Simulation summary

DFT-PBEsol predicts that mixed 1/2⟨111⟩ dislocation (character angle 71°) with an N interstitial in cubic Ta in Im$\bar{3}$m (1/2⟨111⟩(110) slip system, dislocation line along ⟨111⟩, one defect every 8.5 Å along the dislocation) has a bulk value of the shortest N bond length of 2.01 Å and a net charge on the nitrogen atom from Löwdin population analysis, in the bulk of -0.58 e.